First-principles data

With rev-vdW-DF2, we obtain for the band of the bend of CH bonded to two C and Ru (mixed with the C-C stretch of CH bonded to two C and Ru; wag of CH2 bonded to two C; the highest in wavenumber of 5 such; one mode per cell) at the reacting site after the step Si-H* + Ru(EtCp)(dmpd) → Si-Ru(EtCp)* + Hdmpd (dmpd = 2,4-dimethylpentadienyl) on H/Si(100)-(2×1) at 1 ML coverage (one H on each dimerized Si) (1.2 nm² cell) (remark: not checked against measurements; the product may have lower forms) an infrared intensity (per cell, field normal to the surface) of 5.7 km/mol.
Calculations on the band of the bend of OH bonded to Si (the lower in wavenumber of 2 such; one mode per cell) at the reacting site after the step O-SiMe3* + SiH(NMe2)3 → O-SiH(NMe2)2* + SiMe3(NMe2) (earlier: SiMe3(NMe2) binds at O-H and loses NMe2 as HNMe2) on SiO2(101) (α-cristobalite, 4.9 single silanols/nm²) (1.6 nm² cell) with GGA-PBEsol (remark: not checked against measurements; the product may have lower forms; rough, from few k-points) yield an infrared intensity (per cell, summed over both in-plane directions) of 64 km/mol.
Calculations on the band of the symmetric Mo-C stretch of CH2 bonded to three Mo (mixed with the rock of CH2 bonded to three Mo; 2 modes per cell) at the reacting site after the step Me* → CH2* + H* (earlier: Me is adsorbed alone) on clean Mo(110) (1.1 nm² cell) with rev-vdW-DF2 (remark: not checked against measurements; the product may have lower forms) yield an infrared intensity (per cell, field normal to the surface) of 1.0 km/mol.
With r2SCAN+rVV10, we obtain for the band of the Ga-O stretch of OH bonded to Ga (the lower in wavenumber of 2 such; one mode per cell) at the reacting site after the step O-H* + O-AlMe2* → (O)2AlMe* + CH4 (earlier: AlMe3 monomer binds at O-H and loses Me as CH4) on amorphous InGaZnO4 with 6.9 OH/nm² (1.2 nm² cell) (remark: not checked against measurements; one small patch, and a learned potential made the glass; noisy force constants; the product may have lower forms) an infrared intensity (per cell, field normal to the surface) of 21 km/mol.
Calculations on the band of the N-H stretch of hydrogen-bonded NH bonded to two Si (2 modes per cell) at the reacting site before the step O-H* + HfCl4 → O-HfCl3* + HCl on β-Si3N4(0001) with OH and NH coverages of 6.0 and 6.0 nm⁻² (1.5 nm² cell) with r2SCAN+rVV10 (remark: not checked against measurements) yield an infrared intensity (per cell, field normal to the surface) of 20 km/mol.
With GGA-PBEsol, we obtain for the band of the Hf-O stretch of O bonded to Hf and Si (mixed with the skeletal bend at Si bonded to two C, N and O; one mode per cell) at the reacting site after the step O-H* + SiMe2(NMe2)2 → O-SiMe2(NMe2)* + HNMe2 on (-111) facet of monoclinic HfO2 hydroxylated to 2.3 terminal and 2.3 bridging OH sites per nm² (1.3 nm² cell) (remark: not checked against measurements; the product may have lower forms; less sure, as it couples to atoms that were held) an infrared intensity (per cell, field normal to the surface) of 26 km/mol.
Calculations on the band of the antisymmetric deformation of CH3 bonded to Ir (2 modes per cell) at the reacting site before the step Me* + H* → CH4 (earlier: CH4 dissociates at a bond to H) on clean Ir(111) (1.0 nm² cell) with r2SCAN+rVV10 (remark: not checked against measurements) yield an infrared intensity (per cell, field normal to the surface) of 0.0 km/mol.
With rev-vdW-DF2, we obtain for the band of the Pt-C stretch of CH3 bonded to Pt (one mode per cell) at the reacting site after the step Pt(MeCp)Me3 → Pt(MeCp)Me2* + Me* on Ru(0001), with a quarter layer of O in hcp hollows (2×2) (1.0 nm² cell) (remark: not checked against measurements; the product may have lower forms) an infrared intensity (per cell, field normal to the surface) of 0.8 km/mol.
Calculations on the band of the symmetric Mo-O stretch of O bonded to Mo (one mode per cell) at the reacting site after the step O-H* + MoO2Cl2 → O-MoO2Cl* + HCl on Si0.5Ge0.5(100), with OH on each dimer's Si and H on its Ge, on alternate sides of the row (1.2 nm² cell) with GGA-PBEsol (remark: not checked against measurements; one random arrangement of the alloy; the product may have lower forms; rough, from few k-points) yield an infrared intensity (per cell, summed over both in-plane directions) of 240 km/mol.
Calculations on the band of the Mo-O stretch of O bonded to Mo and Zr (the lower in wavenumber of 2 such; one mode per cell) at the reacting site after the step MoO2Cl2 → MoO2Cl* + Cl* on bare monoclinic ZrO2(-111) (1.3 nm² cell) with rev-vdW-DF2 (remark: not checked against measurements; the product may have lower forms) yield an infrared intensity (per cell, field normal to the surface) of 19 km/mol.
Calculations on the band of the antisymmetric N-C stretch of CH3 bonded to N (mixed with the rock of CH3 bonded to N; one mode per cell) at the reacting site after the step SiMe3(NMe2) → SiMe3* + NMe2* on bare (0001) surface of hexagonal La2O3 (1.2 nm² cell) with r2SCAN+rVV10 (remark: not checked against measurements; the product may have lower forms) yield an infrared intensity (per cell, field normal to the surface) of 0.7 km/mol.
With r2SCAN+rVV10, we obtain for the band of the rock of CH3 bonded to N (the highest in wavenumber of 3 such; one mode per cell) at the reacting site after the step SiMe3(NMe2) → SiMe3* + NMe2* on bare Rh(111) (1.0 nm² cell) (remark: not checked against measurements; the product may have lower forms) an infrared intensity (per cell, field normal to the surface) of 0.4 km/mol.
With GGA-PBEsol, we obtain for the band of the O-H stretch of weakly hydrogen-bonded OH bonded to two Al (the higher in wavenumber of 2 such; one mode per cell) at the reacting site before the step O-SiMe3* + TiCl4 → O-TiCl3* + SiMe3Cl (earlier: SiMe3(NMe2) binds at O-H and loses NMe2 as HNMe2) on surface-hydroxylated α-Al2O3(0001) with bridge-bonded OH at an areal density of 15.3 nm⁻² (1.4 nm² cell) (remark: not checked against measurements) an infrared intensity (per cell, field normal to the surface) of 61 km/mol.
Calculations on the band of the Mo-O stretch of O bonded to Mo (one mode per cell) at the reacting site after the step MoO2Cl2 → MoO2Cl* + Cl* on clean (110) facet of rutile SnO2 (1.3 nm² cell) with r2SCAN+rVV10 (remark: not checked against measurements; the product may have lower forms) yield an infrared intensity (per cell, field normal to the surface) of 81 km/mol.